DFT results

formula; space group; case; method; remark; result
Si7C; Cm, no. 8; B_C (site 1 of 2), 16.7% B substitution; r2SCAN meta-GGA; -; density of states within about 0.4 eV of the Fermi level 0.085 states/eV per atom
VRuNiGa(100) surface; I-4m2, no. 119; 7.6 Å thick; MACE-MPA-0 (machine-learned potential); -; surface energy 2.01 J/m2
Zr3MoZn2; Cmmm; -; SevenNet-0 (machine-learned potential); -; elastic Debye temperature 186.9 K
InAl3P3As; Pmm2, no. 25; V_Al^{×} (site 3 of 3), cell size N_atoms = 32; PBEsol+SOC; doubtful: the moment doesn't fit the electron count, so bands are partly filled on this k-mesh; "net spin moment of the cell 1.363 μB; largest spin moment on one atom 0.197 μB; largest orbital moment on one atom, in size 0.001 μB"
Cs2BaSn2Te4; C2/m, no. 12; Ba_i^{×}, 27-atom host supercell, chemical potentials taken from the elemental phases; DFT (PBEsol); -; defect formation energy -0.37 eV
TiMo2Si2C5; P3m1, no. 156; In_Si (site 1 of 2), 1 of 8 replaced; PET-OMAD-S (machine-learned potential); -; substitution energy 2.82 eV
Mn2FeB2; P4/mbm, no. 127; -; DFT (PBEsol); -; net moment 0.89 μB/atom
V2ZnN; R-3m, no. 166; -; optB88-vdW; -; calculated band gap 0.00 eV
Ba6CaMg; I4/mmm; (100) surface, 6.4 Å film; r2SCAN meta-GGA; -; work function 2.30 eV
TaVW4Mo2; P-4m2, no. 115; W_Mo^{×}, 32-atom host supercell, chemical potentials taken from the elemental phases; r2SCAN meta-GGA; -; defect formation energy 0.07 eV
BaPt2Al2; I4/mmm; (100) surface, 8.5 Å film; r2SCAN+D3(BJ)+SOC; doubtful; density of states within about 0.2 eV of the Fermi level 0.465 states/eV per atom
RbK2I3; P-3m1; (11-20) surface, 12.6 Å film; r2SCAN+rVV10+SOC; doubtful: it includes the strain energy of another functional's geometry; surface energy 0.25 J/m2